DFT results

crystal, system, theory, remark, result
a Ga dangling bond (backed by three N) with added OH near the interface of SiO2 on the polar faces of GaN, "0.7 Å into the GaN from interface 1, the Ga face, (0001), of GaN against SiO2", DFT-HSE06, one site in one model; one charge is only metastable; a lower structure may be missing; the passivant also bonds to other atoms; its depth differs with its charge; this method missed its lab check, transition level above valence band of GaN (+1/0) -0.54 eV
vacant O site near the boundary between HfO₂ and GaN(0001), "1.9 Å into the amorphous HfO2 from interface 2, the N face, (000-1), of GaN against HfO2, at a site bonded to 2 Hf", HISS, one site in one model; a metastable level in HSE06; the same calculation in HSE06 missed its lab check, transition level above valence band of GaN (+1/0) 3.84 eV; transition level above valence band of GaN (0/-1) 3.92 eV
"vacant Al site close to the coherent, pseudomorphic Al₀.₅Ga₀.₅N/GaN(0001) interface", "3.5 Å into the Al0.5Ga0.5N from interface 2, the N face, (000-1), of GaN against Al0.5Ga0.5N, at a site bonded to 4 N", HISS, one site in one model; a metastable level in HSE06; the defect moves or rebonds away from this site; not converged with the cell's size; the same calculation in HSE06 missed its lab check, transition level above valence band of GaN (+3/+2) 1.24 eV
dangling bond of N3≡Si• type near the GaN(1-100)/Si₃N₄ interface, 5.0 Å into the amorphous Si3N4 from interface 2, HISS, one site in one model; the same calculation in HSE06 missed its lab check, transition level above valence band of GaN (+1/-1) 3.85 eV
Ga-site vacancy close to the Al₂SiO₅/GaN(0001) interface, "3.5 Å into the GaN from interface 1, the Ga face, (0001), of GaN against Al2SiO5, at a site bonded to 4 N", DFT-r2SCAN, one site in one model; the defect moves or rebonds away from this site; includes a wider rearrangement of the stack; not converged with the cell's size; an unsure charge correction; the same calculation in HSE06 missed its lab check, transition level above valence band of GaN (+4/+3) 0.22 eV
C_N near the Al₂O₃/GaN(0001) interface, "1.5 Å into the GaN from interface 1, the Ga face, (0001), of GaN against Al2O3", TASK, one site in one model; a metastable level in HSE06; the same calculation in HSE06 missed its lab check, transition level above valence band of GaN (0/-1) 0.39 eV